Relaxed structures from a DFT study of these cases:
- C on O's site with added H near the interface of amorphous Al2O3 on amorphous InGaZnO4
- C on O's site near the interface of amorphous Al2O3 on amorphous InGaZnO4

They can include metastable forms and reference structures, such as a clean host or a free molecule. Learned potentials proposed many of the starting structures, and made any amorphous part.

A periodic cell (Al52CGa20In20O157Zn20, charge +4), relaxed in HSE06:
270
Lattice="11 0 0 0 11 0 0 0 25.6374" pbc="T T T"
O 7.432 9.248 0.178
O 0.413 10.05 0.228
In 2.45 3.847 0.378
In 9.381 9.56 0.612
Zn 3.374 0.589 0.688
O 5.735 7.061 0.749
Zn 6.192 10.525 0.745
Ga 5.541 5.135 1.015
In 3.587 7.441 1.031
O 5.765 3.081 1.136
O 1.424 7.779 1.14
O 9.075 4.174 1.191
O 3.714 5.312 1.196
In 0.094 6.213 1.269
Zn 10.692 3.076 1.538
O 3.401 9.827 1.537
O 10.825 1.155 1.592
O 2.865 2.215 1.659
Zn 1.528 9.621 1.861
O 0.733 4.519 2.324
O 9.228 6.712 2.394
O 5.756 0.129 2.482
Ga 6.021 1.987 2.555
O 8.984 10.163 2.588
Zn 8.206 4.782 2.782
O 6.305 5.311 2.82
O 4.263 7.682 3.026
Ga 10.38 0.257 3.133
O 7.691 1.711 3.23
Ga 2.93 2.065 3.469
C 9.264 7.345 3.502
In 4.279 9.839 3.485
O 0.586 9.795 3.555
O 1.185 6.829 3.725
In 6.128 7.21 3.84
O 4.769 2.548 3.85
Ga 1.409 4.932 3.992
O 2.97 0.359 4.065
In 7.471 10.686 4.104
Zn 5.033 4.577 4.197
Ga 10.953 8.121 4.203
O 8.255 7.352 4.262
O 9.096 4.297 4.38
O 1.788 3.066 4.463
Zn 2.982 7.16 4.453
O 6.05 9.209 4.495
O 10.309 1.3 4.637
Zn 8.561 2.416 4.732
O 3.269 5.233 4.665
Zn 1.839 10.233 5.125
O 3.234 8.86 5.259
O 6.314 3.916 5.528
Ga 5.492 2.253 5.646
Zn 0.085 3.007 5.645
O 8.78 10.103 5.68
O 6.755 0.965 5.751
O 0.748 4.936 5.799
O 5.638 6.686 5.874
O 10.866 8.294 6.003
In 8.248 4.79 6.151
In 2.675 4.089 6.436
O 3.923 2.283 6.582
In 4.926 8.519 6.593
In 9.951 0.506 6.684
O 9.285 2.658 6.657
Zn 0.23 6.468 6.825
O 0.987 10.756 6.787
In 8.883 8.403 6.909
O 4.61 10.516 7.134
O 9.245 6.327 7.217
Zn 2.424 1.091 7.274
O 1.235 2.705 7.288
Zn 5.648 5.483 7.509
O 1.668 7.41 7.673
O 7 8.808 7.71
In 6.628 10.95 7.661
Ga 0.936 9.1 7.795
O 4.032 4.488 7.935
O 7.358 4.473 7.962
O 8.61 0.457 8.312
O 6.102 1.91 8.542
In 8.115 2.591 8.565
Ga 4.42 2.733 8.564
O 10.22 8.94 8.57
O 4.372 8.296 8.676
Ga 4.014 10.183 8.896
O 3.364 1.163 9.02
Zn 8.48 5.596 9.098
In 0.374 3.09 9.166
O 2.154 9.724 9.153
Zn 2.543 7.436 9.347
O 0.103 1.057 9.443
O 5.968 6.164 9.373
O 9.499 3.855 9.58
In 6.311 8.222 9.705
O 5.733 10.392 9.756
Zn 1.807 0.354 10.13
O 1.862 4.011 10.105
O 8.363 7.163 10.22
Ga 10.09 7.941 10.178
In 9.519 0.219 10.441
O 4.595 3.437 10.375
O 0.525 6.9 10.443
Zn 6.095 1.241 10.529
Ga 4.81 5.299 10.501
O 8.014 1.693 10.596
O 3.334 6.471 10.759
Ga 2.973 3.033 11.283
O 9.806 9.39 11.326
O 2.171 1.434 11.651
In 1.266 5.407 11.694
In 9.123 2.99 11.802
O 3.35 9.368 11.881
Zn 7.555 6.393 12.021
Ga 4.225 7.558 12.036
O 5.882 8.523 11.963
O 5.479 5.969 12.137
O 5.223 1.248 12.224
O 10.949 3.724 12.249
O 10.118 1.044 12.421
O 8.096 4.635 12.45
Zn 4.92 10.369 12.432
O 2.892 4.274 12.588
Ga 0.9 1.249 12.964
Ga 9.79 8.957 13.129
O 8.271 7.831 13.247
Ga 2.235 9.091 13.335
Zn 4.386 4.929 13.521
O 3.225 7.341 13.533
O 0.502 8.258 13.462
Ga 5.958 2.023 13.684
O 7.835 2.188 13.718
O 0.611 5.6 13.705
Ga 6.651 8.483 13.803
O 1.446 10.741 13.865
O 5.893 3.814 14.041
Al 0.02 3.999 14.074
Al 7.718 4.115 14.097
O 6.187 10.225 14.086
O 0.796 2.42 14.334
O 9.478 10.02 14.587
Al 0.602 6.981 14.703
In 9.256 1.109 14.857
O 9.392 3.828 14.859
O 7.425 5.612 15.086
O 3.035 9.24 15.112
Al 3.595 7.522 15.348
O 5.705 7.639 15.25
O 5.301 1.479 15.363
O 4.099 5.71 15.383
O 10.145 7.261 15.629
Al 1.851 10.442 15.614
Al 6.123 10.951 15.693
O 3.013 3.393 15.792
O 1.937 6.781 15.789
Al 5.793 5.731 15.881
Al 9.776 9.007 16.048
Al 1.347 2.506 16.071
O 0.619 4.242 16.071
Al 2.407 5.043 16.076
Al 8.589 6.523 16.106
O 7.766 0.33 16.242
O 2.172 0.982 16.295
Al 4.554 2.785 16.388
O 8.141 8.295 16.374
O 0.404 9.675 16.389
O 10.463 1.877 16.506
Al 9.789 3.598 16.687
O 5.702 4.125 16.805
O 5.484 9.781 16.83
Al 6.468 8.253 16.95
O 8.041 2.817 17.245
O 8.909 5.161 17.229
O 3.926 7.679 17.291
O 6.647 6.416 17.393
Al 7.256 4.328 17.624
O 2.663 10.166 17.731
Al 7.849 1.168 17.794
O 2.462 5.205 17.842
Al 4.127 9.324 17.847
O 4.228 1.918 17.88
Al 2.571 1.037 18.121
O 1.482 2.562 18.056
Al 0.929 9.576 18.098
Al 2.688 6.872 18.304
O 10.283 3.524 18.533
Al 10.832 1.787 18.642
O 1.331 7.937 18.592
O 10.15 9.082 18.598
O 6.439 0.552 18.691
Al 1.138 4.287 18.654
O 6.699 8.506 18.74
O 9.259 0.821 18.787
O 0.795 0.199 18.863
O 0.115 5.718 19.058
Al 7.186 6.804 19.154
O 7.428 4.709 19.348
Al 9.43 5.043 19.265
Al 10.664 7.439 19.321
Al 5.016 1.492 19.412
O 8.915 6.817 19.36
O 4.514 9.352 19.64
Al 9.431 10.297 19.657
Al 6.339 9.976 19.793
O 3.314 0.859 19.863
O 3.488 6.717 19.888
O 1.969 4.188 20.293
O 5.837 2.815 20.402
O 5.947 6.395 20.372
O 0.397 1.926 20.477
O 7.947 10.133 20.526
Al 0.882 0.206 20.739
Al 6.08 4.627 20.713
Al 4.815 7.767 20.692
O 5.523 0.327 20.923
O 1.989 9.771 20.887
Al 3.678 10.443 20.934
Al 2.962 5.468 21.006
O 9.674 4.726 21.053
O 0.032 7.501 21.056
O 10.363 10.371 21.112
Al 1.327 3.008 21.436
O 6.147 8.754 21.507
Al 6.448 1.679 21.67
O 4.378 4.618 21.724
Al 0.094 5.778 21.81
Al 1.621 8.154 21.757
O 3.592 8.238 21.972
O 1.86 6.318 22.059
Al 7.593 9.494 22.118
O 8.143 2.113 22.151
Al 8.696 3.853 22.199
O 7.103 4.694 22.232
O 2.699 2.373 22.404
O 0.892 0.445 22.595
O 0.599 4.058 22.589
O 3.776 10.865 22.774
Al 4.107 3.293 22.871
Al 10.588 10.161 22.861
O 9.051 8.997 23.02
O 5.515 2.2 23.104
O 7.048 10.968 23.115
Al 2.399 0.849 23.278
O 0.741 8.823 23.312
O 10.283 6.038 23.372
Al 6.607 5.687 23.596
Al 4.121 8.014 23.599
Al 8.312 1.166 23.698
Al 5.3 10.837 23.672
O 5.244 6.705 23.78
Al 9.41 7.434 23.836
O 9.222 3.775 23.906
Al 10.952 4.312 24.179
O 7.726 6.962 24.169
O 9.813 0.349 24.25
O 5.324 9.169 24.309
O 4.013 3.394 24.64
O 2.832 8.044 24.764
O 2.055 0.82 24.96
O 7.462 1.97 25.028
Al 5.609 2.506 25.02
O 6.551 4.571 25.011
Al 6.452 7.923 25.025
Al 1.074 8.441 25.034
O 5.111 0.722 25.243
O 0.317 2.775 25.25
O 0.988 5.224 25.314
Al 0.321 0.941 25.427
Ga 8.15 3.648 25.388
O 10.231 7.784 25.403

A periodic cell (Al52Ga20In20O158Zn20), relaxed in r2SCAN:
270
Lattice="11 0 0 0 11 0 0 0 25.6374" pbc="T T T"
O 5.388 6.791 0.101
O 0.44 10.054 0.271
In 2.439 3.74 0.377
Zn 3.461 0.481 0.719
Ga 5.463 5.022 0.903
In 9.439 9.495 0.892
Zn 6.59 10.567 1.042
O 5.681 3.06 1.079
O 9.147 4.259 1.145
In 10.923 6.206 1.144
In 3.5 7.314 1.123
O 3.649 5.164 1.341
O 1.388 7.72 1.272
Zn 10.695 3.13 1.542
O 10.817 1.252 1.585
O 6.604 8.593 1.607
O 3.354 9.769 1.621
O 2.884 2.094 1.693
Zn 1.461 9.597 1.968
O 9.12 6.653 2.067
O 0.725 4.622 2.338
O 9.474 8.036 2.478
Ga 6.028 2.125 2.6
O 6.346 5.324 2.619
O 8.766 10.687 2.569
O 5.851 0.274 2.656
Zn 8.207 4.466 2.882
O 4.293 7.532 3.069
Ga 10.334 0.501 3.222
O 7.689 2.524 3.155
In 6.423 7.41 3.254
Ga 3 1.948 3.495
In 4.222 9.728 3.524
O 0.463 10.085 3.456
O 4.755 2.615 3.9
Ga 1.553 4.673 3.913
Zn 5.087 4.645 4.004
In 7.386 10.59 4.149
O 3.092 0.315 4.286
Ga 9.508 8.081 4.343
O 1.763 2.897 4.446
O 3.26 5.107 4.537
O 9.15 4.338 4.613
O 7.968 7.043 4.601
O 5.938 9.167 4.629
O 10.111 1.442 4.785
Zn 3.543 6.947 4.841
Zn 8.305 2.42 4.984
O 0.139 7.737 5.022
Zn 1.277 9.318 5.014
O 3.147 8.769 5.272
O 8.941 9.596 5.28
O 6.273 4.062 5.474
O 6.769 1.003 5.62
O 0.857 5.047 5.649
Zn 10.601 3.488 5.652
Ga 5.517 2.404 5.755
In 7.949 5.441 5.908
O 5.163 6.653 6.071
Zn 2.973 0.378 6.219
In 2.51 3.843 6.387
O 3.828 2.163 6.54
Zn 0.289 6.644 6.613
In 4.936 8.597 6.66
O 1.108 10.562 6.664
In 10.445 0.952 6.928
O 9.085 2.636 6.854
O 0.814 2.762 7.186
O 9.373 6.694 7.203
In 8.858 8.791 7.227
O 4.489 10.595 7.22
O 1.677 7.554 7.643
In 6.595 0.114 7.674
Zn 5.433 5.567 7.656
O 6.846 8.89 7.749
O 7.351 4.931 7.822
O 3.858 4.421 7.88
O 8.721 10.949 7.9
O 6.063 2.185 7.956
Ga 1.107 9.256 8.019
Ga 4.31 2.715 8.49
In 7.926 3.031 8.507
O 10.387 9.015 8.732
Zn 8.687 5.851 8.929
O 4.331 8.466 8.868
Ga 3.987 10.37 9.083
In 0.289 3.269 9.169
O 10.882 1.158 9.292
Zn 2.641 7.336 9.293
O 3.458 1.305 9.368
O 2.162 9.911 9.359
O 5.862 6.218 9.488
O 9.437 4.091 9.583
O 5.773 10.687 9.746
In 6.315 8.287 9.779
Zn 1.607 0.611 10.027
In 9.283 10.957 10.031
O 2.001 3.846 10.058
O 7.942 1.761 10.327
O 4.846 3.365 10.327
O 8.45 7.247 10.256
Ga 10.246 7.918 10.297
O 0.65 6.801 10.398
Zn 6.022 1.456 10.653
Ga 4.876 5.23 10.675
O 3.361 6.432 10.807
Ga 3.154 2.79 11.194
O 10.056 9.436 11.381
In 1.486 5.315 11.631
O 2.085 1.375 11.701
In 9.104 2.87 11.73
Zn 7.663 6.351 11.972
O 5.904 8.6 11.963
O 3.393 9.364 11.973
O 10.956 3.719 12.055
Ga 4.265 7.582 12.059
O 5.563 6.019 12.236
O 5.089 1.337 12.336
O 3.166 4.176 12.412
O 8.136 4.573 12.428
Zn 4.934 10.415 12.507
O 10.103 1.174 12.798
Ga 0.948 1.234 13.119
Ga 9.866 8.94 13.137
O 8.324 7.815 13.205
Ga 2.262 9.085 13.403
O 0.581 8.184 13.483
Zn 4.378 4.997 13.602
O 3.311 7.256 13.573
O 7.773 2.207 13.75
O 0.782 5.482 13.686
Ga 5.902 2.102 13.781
Al 0.019 3.934 13.828
Ga 6.705 8.469 13.786
O 1.477 10.72 14.002
O 5.911 3.892 14.127
Al 7.782 4.098 14.095
O 6.238 10.23 14.082
O 1.062 2.613 14.322
O 9.539 9.935 14.618
Al 0.688 6.874 14.688
In 9.28 1.062 14.822
O 9.521 3.842 14.81
O 7.514 5.588 15.085
O 3.117 9.203 15.135
O 5.785 7.622 15.247
O 5.324 1.466 15.447
Al 3.675 7.493 15.402
O 4.184 5.697 15.482
O 10.223 7.164 15.608
Al 6.175 10.932 15.704
O 2.005 6.742 15.798
Al 1.958 10.398 15.754
O 3.093 3.408 15.909
Al 5.894 5.653 15.909
Al 9.875 8.924 16.046
Al 1.415 2.516 16.119
Al 8.665 6.462 16.139
O 7.827 0.259 16.237
Al 2.505 5.057 16.219
O 2.254 0.99 16.336
O 10.565 1.865 16.394
O 8.243 8.235 16.396
Al 4.599 2.747 16.519
O 0.731 4.249 16.463
O 0.478 9.596 16.454
Al 9.891 3.555 16.696
O 5.537 9.746 16.812
O 5.784 4.068 16.88
Al 6.55 8.233 16.944
O 8.121 2.715 17.176
O 8.947 5.078 17.228
O 6.718 6.397 17.403
O 4.014 7.658 17.353
Al 7.356 4.196 17.676
O 2.72 10.116 17.687
Al 7.914 1.088 17.803
Al 4.218 9.315 17.9
O 4.27 1.868 17.995
O 2.637 5.228 17.977
O 1.535 2.503 18.149
Al 2.61 0.994 18.207
Al 1.005 9.499 18.175
Al 1.159 4.29 18.545
Al 2.881 6.874 18.5
O 10.272 3.427 18.578
O 6.5 0.505 18.696
O 1.445 7.867 18.657
O 6.824 8.517 18.714
O 10.239 9.01 18.675
O 9.349 0.744 18.767
Al 10.902 1.753 18.765
O 0.883 0.156 18.883
O 0.102 5.676 18.95
Al 7.236 6.832 19.157
Al 9.465 4.961 19.325
O 7.552 4.522 19.388
O 8.951 6.752 19.411
Al 10.732 7.361 19.353
Al 5.071 1.385 19.52
O 4.591 9.387 19.62
Al 9.492 10.245 19.702
Al 6.371 9.889 19.837
O 3.321 0.769 19.969
O 3.597 6.71 20.115
O 1.895 4.213 20.311
O 6.061 6.271 20.337
O 0.432 1.867 20.542
O 5.942 2.703 20.472
O 8 10.133 20.555
Al 6.186 4.516 20.747
Al 1.014 0.153 20.763
O 2.024 9.659 20.844
O 5.583 0.246 20.951
Al 3.75 10.25 21.029
O 9.762 4.67 21.099
Al 2.975 5.383 21.076
O 0.138 7.404 21.076
O 10.452 10.362 21.127
Al 4.995 7.436 21.217
Al 1.348 2.991 21.466
O 6.279 8.675 21.496
O 4.407 4.464 21.63
Al 6.525 1.549 21.771
Al 1.708 8.125 21.83
Al 0.151 5.75 21.904
O 3.663 8.414 22.104
O 8.207 2.087 22.218
O 1.957 6.293 22.188
Al 7.664 9.487 22.157
Al 8.733 3.836 22.258
O 7.176 4.727 22.289
O 2.734 2.36 22.421
O 1.053 0.372 22.582
O 0.67 4.056 22.649
Al 4.167 3.244 22.873
Al 10.673 10.168 22.886
O 3.903 10.871 22.867
O 5.165 6.619 22.964
O 9.139 8.978 22.971
O 5.58 2.199 23.148
O 7.06 10.988 23.084
Al 2.508 0.832 23.322
O 0.824 8.825 23.335
O 10.22 6.035 23.393
Al 6.575 5.803 23.627
Al 4.192 7.901 23.741
Al 8.385 1.116 23.776
Al 5.38 10.701 23.839
Al 9.366 7.457 23.883
O 9.3 3.719 23.952
O 9.971 0.426 24.172
Al -0.001 4.279 24.229
O 7.654 7.075 24.317
O 5.421 9.029 24.392
O 4.035 3.383 24.638
O 2.828 7.957 24.829
O 6.571 4.553 24.941
O 2.124 0.798 24.998
Al 5.638 2.42 25.019
O 7.517 1.96 25.077
Al 1.081 8.442 25.084
O 5.206 0.644 25.347
O 0.462 2.785 25.276
O 1.022 5.243 25.309
Ga 8.16 3.669 25.392
O 10.293 7.819 25.354
O 7.758 9.708 25.387
Al 0.375 0.917 25.469
Al 6.629 8.153 25.482

A periodic cell (Al52CGa20HIn20O157Zn20, charge -1), relaxed in r2SCAN:
271
Lattice="11 0 0 0 11 0 0 0 25.6374" pbc="T T T"
O 7.63 9.528 0.16
O 0.286 9.913 0.243
Ga 8.313 3.714 0.272
In 2.596 3.949 0.495
Zn 3.571 0.51 0.695
O 5.724 7.203 0.657
Zn 7.141 0.284 0.837
O 9.036 5.282 0.967
Ga 5.72 5.31 1.091
In 10.957 6.133 1.078
In 3.589 7.521 1.109
O 1.382 7.699 1.143
In 9.412 9.017 1.098
O 5.854 3.224 1.171
O 3.86 5.393 1.31
O 3.091 2.202 1.635
O 9.07 2.677 1.63
Zn 10.977 2.918 1.65
O 3.303 9.791 1.622
O 0.392 0.991 1.743
Zn 1.416 9.602 1.893
O 0.923 4.519 2.169
O 5.777 0.292 2.348
O 8.683 10.79 2.41
Ga 5.735 2.119 2.572
C 9.271 7.682 2.801
O 6.416 5.542 2.883
Zn 8.53 5.807 2.855
Ga 10.318 0.334 3.069
O 4.307 7.688 3.12
H 8.393 8.217 3.196
Ga 2.812 2.05 3.432
Zn 8.786 2.883 3.522
O 0.384 9.811 3.549
In 4.276 9.882 3.501
O 7.087 2.11 3.846
O 1.04 6.79 3.805
O 4.555 2.721 3.892
Zn 4.981 4.716 3.977
Ga 1.316 4.931 3.966
Ga 10.66 8.033 4.089
O 2.939 0.398 4.165
In 7.369 10.941 4.171
O 1.575 3.031 4.318
O 9.301 4.545 4.276
Zn 2.878 7.149 4.328
In 6.053 7.312 4.333
O 10.055 1.487 4.492
O 6.042 9.384 4.451
O 3.184 5.192 4.558
Zn 1.612 10.257 5.026
O 2.962 8.888 5.151
O 7.78 6.925 5.362
Ga 5.696 2.434 5.493
O 8.755 10.063 5.522
Zn 0.082 2.986 5.633
O 6.134 4.245 5.566
O 0.83 4.911 5.891
O 10.733 8.229 5.947
O 6.563 0.904 5.967
In 8.278 4.995 6.006
O 4.949 6.82 6.117
In 2.779 4.063 6.373
In 9.762 0.57 6.485
O 4.114 2.334 6.586
In 8.686 8.27 6.73
O 0.832 10.794 6.738
Zn 0.302 6.517 6.767
O 9.702 2.655 7.035
In 3.85 8.31 6.971
Zn 2.696 0.938 7.102
O 1.467 2.549 7.158
Zn 5.625 5.407 7.348
O 4.143 10.412 7.339
O 9.464 6.281 7.464
O 1.771 7.644 7.635
In 6.317 10.851 7.707
O 7.41 4.442 7.83
Ga 0.752 9.228 7.766
O 7.034 8.872 7.901
O 3.971 4.517 8.046
O 8.416 0.438 8.148
In 8.063 2.564 8.522
Ga 4.373 2.715 8.54
O 10.083 9.046 8.624
O 6.044 1.89 8.651
In 0.225 3.059 8.78
O 3.271 1.189 9.112
Zn 8.539 5.51 9.053
O 4.171 8.347 9.088
O 5.887 6.128 9.247
Ga 3.825 10.236 9.237
O 1.894 9.758 9.283
O 10.89 1.154 9.577
Zn 2.214 7.649 9.609
O 9.427 3.805 9.664
In 6.266 8.148 9.694
O 5.618 10.434 9.897
O 1.675 3.89 10.003
In 9.317 10.927 9.991
Zn 1.583 0.492 10.083
Ga 9.962 7.897 10.135
O 8.294 7.061 10.245
Ga 4.645 5.278 10.283
O 4.52 3.406 10.376
O 0.464 6.93 10.402
Zn 6.064 1.331 10.57
O 8.025 1.513 10.598
O 3.164 6.398 10.755
Ga 2.859 2.978 11.175
O 9.734 9.369 11.3
In 1.201 5.314 11.589
O 2.152 1.367 11.673
In 9.199 2.839 11.707
O 3.367 9.342 11.8
O 5.414 5.91 11.983
Zn 7.507 6.257 11.964
Ga 4.204 7.487 11.957
O 5.882 8.466 11.959
O 5.18 1.234 12.255
O 10.96 3.665 12.26
Zn 5.018 10.324 12.288
O 8.115 4.518 12.391
O 2.83 4.204 12.526
O 10.108 1.056 12.76
Ga 0.932 1.255 13.028
Ga 9.791 8.93 13.096
O 8.297 7.739 13.214
Ga 2.294 9.117 13.309
Zn 4.353 4.873 13.4
O 0.547 8.275 13.409
O 3.257 7.351 13.501
O 0.602 5.603 13.638
Ga 5.919 2.028 13.695
O 7.772 2.17 13.775
Ga 6.687 8.438 13.757
O 1.534 10.745 13.905
O 5.871 3.838 14.023
Al 0.074 3.983 14.046
Al 7.757 4.043 14.05
O 6.257 10.192 14.046
O 1.002 2.5 14.333
Al 0.663 6.98 14.636
O 9.495 9.926 14.592
In 9.311 1.062 14.776
O 9.449 3.79 14.833
O 7.48 5.568 15.029
O 3.127 9.231 15.097
O 5.746 7.6 15.213
O 4.134 5.692 15.331
Al 3.658 7.506 15.315
O 5.323 1.441 15.386
O 10.22 7.23 15.601
Al 1.958 10.435 15.641
O 1.986 6.777 15.74
Al 6.195 10.918 15.655
O 3.085 3.398 15.833
Al 5.837 5.675 15.808
Al 8.657 6.483 16.037
Al 1.423 2.515 16.078
O 0.68 4.261 16.082
Al 2.465 5.049 16.077
Al 9.844 8.968 16.054
O 7.835 0.299 16.217
O 2.261 0.991 16.311
Al 4.605 2.753 16.417
O 8.201 8.236 16.356
O 0.482 9.66 16.372
O 10.546 1.865 16.468
Al 9.836 3.569 16.655
O 5.754 4.094 16.775
O 5.544 9.742 16.787
Al 6.525 8.209 16.924
O 8.084 2.799 17.232
O 8.94 5.138 17.184
O 3.977 7.659 17.291
O 6.66 6.381 17.357
Al 7.293 4.316 17.617
O 2.747 10.156 17.704
Al 7.907 1.143 17.769
O 4.303 1.93 17.934
O 2.538 5.211 17.851
Al 4.21 9.305 17.851
Al 2.644 1.046 18.149
O 1.553 2.579 18.057
Al 1.002 9.579 18.085
Al 2.752 6.873 18.336
O 10.329 3.509 18.489
O 6.494 0.527 18.643
Al 10.897 1.788 18.633
Al 1.169 4.303 18.634
O 1.388 7.941 18.561
O 10.204 9.092 18.568
O 6.76 8.495 18.706
O 0.886 0.207 18.823
O 9.334 0.809 18.751
O 0.131 5.744 18.887
Al 7.216 6.78 19.14
Al 9.471 5.039 19.209
O 7.48 4.735 19.326
O 8.954 6.827 19.327
Al 10.708 7.434 19.279
Al 5.127 1.507 19.474
O 4.569 9.339 19.636
Al 9.495 10.303 19.661
Al 6.397 9.96 19.794
O 3.344 0.883 19.897
O 3.473 6.741 19.95
O 1.898 4.242 20.337
O 5.962 6.385 20.343
O 0.464 1.921 20.436
O 5.994 2.799 20.45
O 8.007 10.175 20.513
Al 1.001 0.206 20.714
Al 6.164 4.621 20.789
Al 4.861 7.76 20.754
O 2.084 9.754 20.84
O 5.579 0.346 20.876
O 9.787 4.69 20.934
O 0.12 7.473 21.006
Al 3.776 10.466 20.963
Al 2.964 5.473 21.06
O 10.467 10.383 21.083
Al 1.326 2.992 21.473
O 6.224 8.773 21.455
O 4.393 4.57 21.629
Al 6.601 1.651 21.818
Al 0.072 5.77 21.814
Al 1.681 8.176 21.776
O 3.634 8.251 22.018
Al 7.609 9.613 22.144
O 8.267 2.327 22.223
O 1.843 6.283 22.155
O 7.196 4.855 22.301
Al 8.878 4.188 22.382
O 1.035 0.487 22.522
O 2.722 2.457 22.497
O 0.473 3.981 22.626
O 3.898 10.932 22.774
Al 4.166 3.375 22.922
Al 10.635 10.251 22.871
O 7.004 0.104 23.009
O 9.088 9.068 22.97
O 5.63 2.4 23.129
O 9.779 5.923 23.067
Al 2.498 0.858 23.32
O 0.814 8.889 23.265
O 5.036 6.431 23.584
Al 6.595 5.763 23.719
Al 9.295 7.453 23.747
Al 4.164 7.906 23.651
Al 8.707 1.697 23.843
Al 5.377 10.831 23.784
O 10.017 0.526 24.163
O 9.334 3.512 24.156
O 7.595 7.175 24.195
Al 0.117 3.912 24.317
O 5.381 9.118 24.256
O 4.075 3.479 24.684
O 2.847 8.047 24.786
O 2.161 0.541 24.977
Al 5.715 2.621 25.036
Al 1.062 8.414 25.011
O 6.707 4.611 25.099
O 5.201 0.822 25.245
O 7.53 1.95 25.179
O 1.042 5.123 25.176
O 10.341 7.638 25.158
Al 6.597 8.25 25.221
O 0.574 2.569 25.352
Al 0.453 0.738 25.522
